* thermal atomic layer deposition of iridium on Ir(100) from alternating pulses of Ir(hfac)(CO)$_{2}$ and N$_{2}$H$_{4}$, doses: 10 Pa for 2 s then 100 Pa for 10 s, with 5 s purges, hfac: hexafluoroacetylacetonate: a mean-field microkinetic model on RPBE//rev-vdW-DF2 (worse than guessing on published processes) (remark: this model missed its lab check; the model has no sink for the precursor's carbon, so any that stays limits growth; no growth of Ir, with solid C favoured; that may be false, as this functional puts deposition too far uphill) net Ir growth per cycle (100 °C) 0.00 atoms/nm², net Ir growth per cycle (200 °C) 0.00 atoms/nm²